A F-for-O substitution complexed with a N-for-O substitution in InGaZnO₄ (IGZO) (#10) (Ga/Zn row ordering, q = 0, point group C1) was studied in DFT-r2SCAN, where its average distance between the defect N atom and 2 neighboring Ga atoms equals 1.884 Å, its F–Ga bond length at the defect equals 1.923 Å and its total spin magnetic moment equals 0 μB.